Crystal & Symmetry & Method & Result \\
\hline
VCr2Ge & P42/mmc & r²SCAN & real permittivity ε′ at 633 nm 2.6; imaginary dielectric function ε$_2$(633 nm) 27 \\
barium palladium boride (BaPd$_4$B) & P6/mmm & r²SCAN & intensity reflection coefficient at 450 nm 48 %; intensity reflection coefficient at 550 nm 49 %; intensity reflection coefficient at 633 nm 45 %; intensity reflection coefficient at 650 nm 46 % \\
PtCu$_2$Y$_2$Sr$_2$BaO$_{10}$ & Cm & r²SCAN & Pugh ratio (K/G) 2.24; compressional wave velocity 5.30 km s⁻¹; shear sound velocity 2.80 km s⁻¹; Debye velocity 3.13 km s⁻¹; T$_D$ 389 K; lower limit of lattice thermal conductivity 1.1 W m-1 K-1 \\
Hf-Ni-Rh compound Hf$_4$Ni$_3$Rh & Pmm2 & r²SCAN & Hf 5d partial density of states at the Fermi level per eV per Hf atom 0.83; Ni 3d partial density of states at the Fermi level per eV per Ni atom 0.25; Rh 4d partial density of states at the Fermi level per eV per Rh atom 0.20 \\